| crystal | symmetry | system | functional | remark | result |
|---|---|---|---|---|---|
| Mg6Cd6Sn12BiP23 | #1 | - | HSEsol | - | mean atomic volume 25.0 Å³ per atom |
| Ir7Be4Si3 | #166 | - | DFT (r2SCAN) | - | K0 291 GPa |
| Pd5Ge2 | C2/c | (310) surface | DFT (r2SCAN) | - | surface formation energy 1.27 J/m2 |
| MnTiO4 | #14 | - | r2SCAN+U | - | mean atomic volume 9.9 Å³ per atom |
| Re2N3 | #63 | - | DFT (r2SCAN) | - | mean atomic volume 10.7 Å³ per atom |
| V4S5 | #12 | - | hybrid DFT (HSE06) | - | theoretical band gap 0.91 eV |
| CsLa4Ta5W3O28 | #1 | - | DFT (r2SCAN) | - | mean atomic volume 17.8 Å³ per atom |
| Hg2NiF6 | #147 | - | r2SCAN+U+rVV10 | - | shear modulus μ 31 GPa; Young's modulus 83 GPa |
| Ti4V2Ga2Ge4C3 | Cmc21 | (310) surface | DFT (r2SCAN) | - | workfunction 4.13 eV |
| Sr2Ru3O8 | #12 | (100)-oriented surface | PET-MAD, on structures that it relaxed and DFT didn't | on (100), next to O | MLIP energy of adjacent coadsorbed H2 fragments (MLIP-relaxed structures) 1.18 eV |
| BaSiF6 | R-3m | (11-20) surface | DFT (r2SCAN) | - | surface formation energy 0.34 J/m2 |
| CaReO4 | #14 | - | DFT (r2SCAN) | - | E_f -2.35 eV per atom |
| Ba8Ga3 | C2/m | - | r2SCAN+rVV10 | - | D_calc 4.71 g/cm3; energy relative to the most stable decomposition products 4 meV per atom; cohesive energy Ec 2.73 eV per atom; DOS at EF 0.53 per eV per atom |
| BaSr2As2S6 | #9 | - | hybrid DFT (HSE06) | - | theoretical band gap 2.99 eV |
| Mg8Hg7TcTe16 | #160 | - | r2SCAN+rVV10 | - | mean atomic volume 33.9 Å³ per atom |
| m-GaTe | - | H_i defect | the study of a defect (r2SCAN+rVV10, against HSE06's band edges) | - | energy of formation of the defect with the Fermi energy at the gap centre, in the growth limit that favours it 1.66 eV |